Na substitutional at the W site of freestanding single-layer 2H-WSe<sub>2</sub>
functional: rev-vdW-DF2
remark: not checked against measurements
E<sub>f</sub> (q = 0) relative to bcc Na and bcc W: 3.87 eV

C on S's site in free-standing monolayer 2H-MoS2
functional: rev-vdW-DF2
remark: a lower bound, as the guest's own compounds aren't counted; not checked against measurements
formation energy in the neutral charge state in the Mo-rich limit, with C referenced to graphite: 2.40 eV
formation energy in the neutral charge state in the S-rich limit, with C referenced to graphite: 3.74 eV

Nb_Mo-V_Se defect pair in a free-standing 2H-MoSe<sub>2</sub> monolayer
functional: r2SCAN+rVV10
remark: not checked against measurements
formation energy when neutral (from bcc Nb, bcc Mo and solid Se): 2.25 eV

Mn substitutional at the S site of freestanding single-layer 2H-WS<sub>2</sub>
functional: r2SCAN+rVV10
remark: not checked against measurements
formation energy when neutral (from α-Mn and α-S): 3.22 eV